Simulation summary

Crystal  Space group  System  Theory  Remark  Result
tungsten mononitride  P-6m2  lattice parameters set to TaN values  PBEsol+SOC  -  electronic density of states near the Fermi level (within about 0.2 eV) 0.559 states/eV per atom; average Fermi velocity 6.222 10⁵ m/s
NiReAs  F-43m  -  MACE-MPA-0 (machine-learned potential)  without LO-TO splitting  ω_max(Γ) 172 cm^-1
GaIn2N2As  P3m1  -  GGA-PBEsol  -  formation energy from the elements 0.05 eV/atom
triclinic bismuth niobate  -  -  GGA-PBE  doubtful: it includes the strain energy of another functional's geometry  E − E(P-4m2) -280.2 meV per atom
WHfO5  Pmn2_1  -1.5% [100] uniaxial strain  RPBE  -  strain energy 2.318 meV per atom; uniaxial stress (tension positive) -3.371 GPa
FeV4S8  F-43m  -  SevenNet-0 (machine-learned potential)  -  average volume per atom 17.0 Å^3/atom
Si5Ge3Sn2  R3m  +1.2% [0001] uniaxial strain  DFT-LDA  -  electronic density of states near the Fermi level (within about 0.2 eV) 0.043 states/eV per atom; strain energy 1.517 meV per atom; uniaxial stress (tension positive) 1.757 GPa
YInAl2N4  P2/m  -  GGA-PBE  doubtful  electron effective mass 0.31 m₀
Mg2Na2CTe  Pmm2  -  r²SCAN  doubtful  electronic density of states near the Fermi level (within about 0.2 eV) 0.030 states/eV per atom
ZrSn2PtS8  C2/m  -  r²SCAN  -  theoretical band-gap energy 0.86 eV
tantalum carbide  P6_3mc  -  WC  -  theoretical band-gap energy 0.00 eV
Ga2W  P6_3/mmc  -  GGA-PBEsol  -  density ρ 10.79 g/cm³; average nearest-neighbor distance 2.527 Å; lattice parameter a 3.927 Å; c-axis length 14.90 Å
Mg4Se3Te  P3m1  -  GGA-PBEsol  doubtful  average volume per atom 27.8 Å^3/atom
VTiHf2O8  Cm  -  GGA-PBEsol  -  formation energy from the elements -3.16 eV/atom
Mn3Na2O4  C2/c  -  r²SCAN  -  largest local magnetic moment (spin contribution) 4.400 Bohr magnetons
Sn2CuAg5  Pm  sheared by +1.12% between the [001] and [010] axes  PBE+D3(BJ)  -  electronic density of states near the Fermi level (within about 0.2 eV) 0.256 states/eV per atom